Computed values

Formula, System, Functional, Remark, ¹¹⁵In NQCC (C_Q) [MHz], Asymmetry parameter of the nuclear quadrupole interaction
amorphous InGaZnO4, "In atom (bonded to 5 O; to 4 O without the defect; 3.61 Å from the defect) at an O vacancy (charge 0; the missing O was bonded to 1 In, 1 Ga and 2 Zn; nearest metals Ga at 1.8 Å, In at 2.3 Å, Zn at 2.5 Å, Zn at 2.5 Å and Zn at 3.2 Å)", DFT (r2SCAN), "such values missed their lab check, which had only other elements; a learned potential made the glass", -270, 0.86